Calculated properties

r2SCAN predicts that Nb on Zr's site next to interstitial H in monoclinic ZrO2 in P21/c (charge 0) has an atoms-in-molecules (AIM) charge of one zirconium atom 3.7 Å from the defect's center of 2.66 e, an atoms-in-molecules (AIM) charge of one zirconium atom 3.8 Å from the defect's center of 2.66 e and an atoms-in-molecules (AIM) charge of one oxygen atom 4.4 Å from the defect's center of -1.36 e. r2SCAN gives vacancy-mediated migration of Zr in NbAl₃ in I4/mmm, #139 (on Al's site, paired with a vacancy of Al) a Bader charge of Zr in the lowest-energy configuration of 0.92 e, a μ(Zr) in the lowest-energy state of 0 μ_B, a relaxation volume Ω_rel of the lowest-energy state of 7.7 Å3, a shortest Zr-Nb distance in the lowest-energy state of 2.81 Å and a shortest Zr-Al distance in the lowest-energy state of 2.87 Å.